SCAN predicts that a neutral missing Se atom in MoTiSeTe$_3$ (space group P3m1) (24 atoms/cell) has a calculated energy separation between the highest filled and lowest empty states of 0.122 eV.
HSE06@PBE gives BiLi$_2$AsO$_6$ (space group R3) a calculated energy separation between the highest filled and lowest empty states of 2.981 eV.
DFT-LDA gives Cl substituting for Se (next to 6 Pb) in SnPb3Se4 (space group Pm-3m) (25% Cl) a calculated energy separation between the highest filled and lowest empty states of 0.000 eV.
GGA-PBE predicts that a Nb-for-Hf substitution in 1T-hafnium diselenide (space group P$\bar{3}$m1) (sublattice concentration 1/9) (remark: doubtful: the moment doesn't fit the electron count, so bands are partly filled on this k-mesh) has a calculated energy separation between the highest filled and lowest empty states of 0.000 eV.